## MoRuRhSi [I4/mmm]
r2SCAN results
remark: doubtful: the cell and its end members may not have kept one structure
enthalpy of mixing ΔH_mix from the P4/mmm end members MoRu2Si and MoRh2Si: -27.77 meV/atom